PBEsol predicts that Na5AuBr4 (C2/m, monoclinic) has a volume of 26.1 Å3/atom. PBEsol predicts that RhAg3Zn4 (P4/mmm, tetragonal) has a volume of 14.6 Å3/atom. PET-OMAD-S (machine-learned potential) predicts that InGa2P3 (C2/m) has a volume of 21.8 Å3/atom. PET-MAD-S 1.6 (machine-learned potential) predicts that Mg4ZnIn5 (P4/mmm, tetragonal) has a volume of 21.9 Å3/atom. PBEsol gives Cs4TlCl5 (I4, tetragonal) a volume of 39.2 Å3/atom. MACE-MPA-0 (machine-learned potential) gives La4N2O (R-3m) a volume of 21.0 Å3/atom. PET-OMat-S (machine-learned potential) gives MnFe3Zn2Al2 (Fmmm, orthorhombic) (remark: doubtful: it relaxed to a cell whose proportions differ from the given one's by over 8%) a volume of 12.8 Å3/atom. r2SCAN gives potassium sodium niobate (P4/mmm, tetragonal) a volume of 12.5 Å3/atom. MACE-MPA-0 (machine-learned potential) predicts that Y3ZnAl2 (P-3m1, trigonal) has a volume of 23.5 Å3/atom. HSE06 predicts that Fr3CsH4O4 (P1, triclinic) has a volume of 20.6 Å3/atom. r2SCAN gives MgZnIn2As2Se2 (Pm, monoclinic) a volume of 26.7 Å3/atom. SevenNet-l3i5 (machine-learned potential) predicts that Cs2K2CdAs2 (R-3m, rhombohedral) has a volume of 45.2 Å3/atom. SevenNet-l3i5 (machine-learned potential) predicts that Cs2Fe2I5Br (Cm, monoclinic) has a volume of 48.7 Å3/atom. r2SCAN gives AgAu5Cu10 (Immm) a volume of 13.8 Å3/atom. LDA predicts that SrNbNO2 (I4cm) has a volume of 12.8 Å3/atom. SevenNet-0+D3(BJ) (machine-learned potential) gives BaGa2O4 (P6322) a volume of 16.2 Å3/atom. PBEsol gives Mg3La3Cu3As2P4 (Cm, monoclinic) a volume of 20.6 Å3/atom. SevenNet-0+D3(BJ) (machine-learned potential) gives HgZnS2 (Pna2_1, orthorhombic) a volume of 22.6 Å3/atom. PBEsol predicts that HfFeIr2CoNiGa2 (I2_12_12_1, orthorhombic) has a volume of 13.4 Å3/atom. r2SCAN gives Pd6AlSn2 (P-62m, hexagonal) a volume of 16.3 Å3/atom. PET-OMat-S (machine-learned potential) predicts that Mn3Fe6Co4Ni2 (P-1, triclinic) has a volume of 10.8 Å3/atom. PET-OMAD-S (machine-learned potential) predicts that ScSbS (P4/nmm) has a volume of 21.0 Å3/atom. PBEsol gives Si2CSn (P2/m, monoclinic) a volume of 18.3 Å3/atom. r2SCAN gives Hf4P5 (I4/m) a volume of 19.5 Å3/atom. PBEsol predicts that Pd6CuGa5 (P2/m) has a volume of 14.1 Å3/atom. PBEsol gives Ra2CaWO6 (Fm-3m, cubic) a volume of 15.1 Å3/atom. PET-OMat-S (machine-learned potential) gives WNbPt2 (C2/m, monoclinic) a volume of 16.0 Å3/atom. rev-vdW-DF2 predicts that NbWTe4 (Cm, monoclinic) has a volume of 25.8 Å3/atom. PBEsol gives Pt6Cu5As (Immm, orthorhombic) a volume of 13.5 Å3/atom. PBEsol gives PdAu3In (Cmcm, orthorhombic) a volume of 17.1 Å3/atom. PBEsol gives Ca2Ni6CuAg3 (Imm2, orthorhombic) a volume of 15.1 Å3/atom. PBEsol gives CuZn2BSe4 (C2, monoclinic) a volume of 19.3 Å3/atom.